| Formula | Space group | System | Method | Remark | Maximum zone-center phonon frequency (no LO-TO splitting) [1/cm] |
|---|---|---|---|---|---|
| hexagonal VB2 | - | - | HSE12s | without LO-TO splitting | 955 |
| PdSnTe | F-43m | - | GGA-PBEsol | without LO-TO splitting | 116 |
| Rb2CdF4 | No. 139 | -0.8% isotropic strain within the (001) plane | GGA-PBEsol | without LO-TO splitting | 431 |
| SnGe5S2Te4 | No. 8 | [100] axis strained uniaxially by +1% | r²SCAN | without LO-TO splitting | 227 |
| Sn4HgPbS2Te4 | No. 8 | - | r²SCAN | without LO-TO splitting | 249 |
| ordered ReAs1.5P2.5 | No. 1 | - | GAM | without LO-TO splitting | 482 |
| Mo6RhAg | Pm-3 | - | GGA-PBEsol | without LO-TO splitting | 253 |
| LuAlCO | No. 166 | - | GGA-PBEsol | without LO-TO splitting | 751 |
| ordered Si0.5Ge0.125Sn0.375 | No. 35 | - | GGA-PBEsol | without LO-TO splitting | 423 |
| Sr4InGa5Si2 | No. 44 | - | GGA-PBEsol | without LO-TO splitting | 309 |
| LiCo2Si | No. 225 | - | HISS | without LO-TO splitting | 581 |
| Al3P2As | No. 119 | - | GGA-PBEsol | without LO-TO splitting | 437 |
| SrPt2B2N | I4/mmm | at 5 GPa | r²SCAN | without LO-TO splitting | 1287 |
| Y2Ni2Te | P-6m2 | - | HSE | without LO-TO splitting | 234 |
| In6GaP4As3 | R3m | - | r²SCAN | without LO-TO splitting | 333 |
| Pb2ZnSe3 | Cc | - | r²SCAN | without LO-TO splitting | 204 |
| PbZn4SeTe4 | R3m | on the lattice of CdZn4SeTe4 | HSE | without LO-TO splitting | 228 |
| RbInMo2O8 | No. 164 | - | r²SCAN | without LO-TO splitting | 985 |
| ordered K0.75Rb0.25Br | No. 65 | - | PET-MAD-S 1.6+D3(BJ) (machine-learned potential) | without LO-TO splitting | 142 |
| Ba2Cu3P | No. 25 | - | GGA-PBEsol | without LO-TO splitting | 306 |
| SrCu4P2 | No. 166 | - | PET-MAD-S 1.6 (machine-learned potential) | without LO-TO splitting | 271 |
| KAgZnSeS | No. 2 | - | GGA-PBEsol | doubtful: it relaxed to a cell whose proportions differ from the given one's by over 8%; without LO-TO splitting | 327 |
| MgAg2SiSe4 | No. 121 | [001] axis strained uniaxially by -3% | GGA-PBEsol | without LO-TO splitting | 397 |
| NiPdAu2Sn8 | No. 139 | - | GGA-PBEsol | without LO-TO splitting | 159 |